Calculated properties

GLLB-SC predicts that a sheet of CdBr2 (remark: doubtful) has a direction-averaged hole mass mh (harmonic mean) of 1.073 m_0.
PBEsol predicts that sodium hydroxide in R3m (+1.5% shear strain between [0001] and [11-20]) (remark: doubtful) has a direction-averaged hole mass mh (harmonic mean) of 1.359 m_0.
PBE+D3 predicts that monoclinic silver carbonate (remark: doubtful) has a direction-averaged hole mass mh (harmonic mean) of 1.143 m_0.
WC predicts that a nanosheet of gallium telluride has a direction-averaged hole mass mh (harmonic mean) of 2.021 m_0.
LDA+U gives Pb₂HfTiO₆ in Imm2 a direction-averaged hole mass mh (harmonic mean) of 0.461 m_0.
LAK predicts that TlSbO₃ in R-3 has a direction-averaged hole mass mh (harmonic mean) of 0.855 m_0.
LDA predicts that Mo4S3Se2Te3 in Pm (+2% biaxial strain in the (001) plane) has a direction-averaged hole mass mh (harmonic mean) of 0.970 m_0.
PBE gives SrPbTi₂O₆ in Pmm2 a direction-averaged hole mass mh (harmonic mean) of 0.935 m_0.
vdW-DF gives monoclinic Li₂MnO₃ (-3% biaxial strain in the (001) plane) (remark: doubtful) a direction-averaged hole mass mh (harmonic mean) of 3.436 m_0.
TPSS gives CdZn₃O₄ in I-42m a direction-averaged hole mass mh (harmonic mean) of 0.203 m_0.
r2SCAN+D3(BJ) gives selenium diiodide in P4₂/mnm a direction-averaged hole mass mh (harmonic mean) of 1.326 m_0, a C11 of 10.66 GPa, a C12 of 10.75 GPa, a C13 of 2.89 GPa and a C33 of 52.55 GPa.
GFN1-xTB (tight binding) predicts that GeSiC₂ in P-4m2 (-1.5% biaxial strain in the (001) plane) has a direction-averaged hole mass mh (harmonic mean) of 0.669 m_0, a strain energy per atom of 5.462 meV/atom and a ⟨σ∥⟩ (tension positive) of -5.004 GPa.
optB88-vdW predicts that GeSiP₂ in P3m1 (remark: doubtful) has a direction-averaged hole mass mh (harmonic mean) of 0.447 m_0.
LDA predicts that a nanosheet of Sb₂SeTe₂ has a direction-averaged hole mass mh (harmonic mean) of 0.529 m_0.
LDA (VWN) gives a sheet of LaYGeI2 (+0.75% biaxial strain in its plane) a direction-averaged hole mass mh (harmonic mean) of 0.495 m_0.
PBE predicts that HfSnSi₂O₈ in I-4m2 has a direction-averaged hole mass mh (harmonic mean) of 2.218 m_0.
PBE gives MgCdHg₂S₄ in Pmm2 a direction-averaged hole mass mh (harmonic mean) of 0.267 m_0.
r2SCAN+rVV10 predicts that Sr2HfTiO6 in I4/m (remark: doubtful) has a direction-averaged hole mass mh (harmonic mean) of 1.905 m_0.
GFN1-xTB (tight binding) gives Ge3Si7 in Cm (+2% biaxial strain in the (100) plane) (remark: doubtful: the gap is so narrow that the bands may be inverted) a direction-averaged hole mass mh (harmonic mean) of 0.239 m_0.
PBEsol predicts that Mg₂Cd₂SiGeO₈ in Imm2 has a direction-averaged hole mass mh (harmonic mean) of 1.047 m_0.
PBE predicts that MgCdTi₂O₆ in R3 (-1.2% uniaxial strain along [1-100]) has a direction-averaged hole mass mh (harmonic mean) of 1.524 m_0, a strain energy per atom of 1.133 meV/atom and a σ (uniaxial, tension positive) of -2.526 GPa.
r2SCAN predicts that dicesium trisulfide in Cmc2₁ (+5.4% shear strain between [010] and [001]) has a direction-averaged hole mass mh (harmonic mean) of 3.712 m_0, a strain energy per atom of 2.028 meV/atom and a τ of 0.342 GPa.
PBE gives InAl₂N₃ in Cm (+1.6% biaxial strain in the (100) plane, other dimensions held) (remark: doubtful) a direction-averaged hole mass mh (harmonic mean) of 1.152 m_0.
PBE gives titanium dioxide in P3₁21 (+0.5% uniaxial strain along [11-20]) (remark: doubtful) a direction-averaged hole mass mh (harmonic mean) of 1.689 m_0. As measured, unstrained TiO2 (anatase, I41/amd) has a hole mass of 0.8 m_e (298 K).
PBE+D3(BJ) gives MgZnCl₄ in P2/m (remark: doubtful) a direction-averaged hole mass mh (harmonic mean) of 2.872 m_0.
PBE predicts that Mg₅Zn₃S₈ in R3m (at 5 GPa) has a direction-averaged hole mass mh (harmonic mean) of 0.904 m_0.
optB86b-vdW gives Hf₃ZrS₆Se₂ in Pm (+4.5% biaxial strain in the (001) plane) a direction-averaged hole mass mh (harmonic mean) of 0.639 m_0.
PBEsol predicts that RbAlPBr in Cc (+1.5% biaxial strain in the (100) plane) (remark: doubtful) has a direction-averaged hole mass mh (harmonic mean) of 2.105 m_0.
MS2 gives a nanosheet of indium monoselenide (+0.75% biaxial strain in its plane) a direction-averaged hole mass mh (harmonic mean) of 4.126 m_0.
r2SCAN gives CdAlS2Cl in P2/m (at 4.5 GPa) a direction-averaged hole mass mh (harmonic mean) of 0.903 m_0.
PBE predicts that Sc₂YAlO₆ in R3 (remark: doubtful) has a direction-averaged hole mass mh (harmonic mean) of 1.918 m_0.
PBE predicts that La₂ScGaO₆ in P4/mmm has a direction-averaged hole mass mh (harmonic mean) of 0.803 m_0.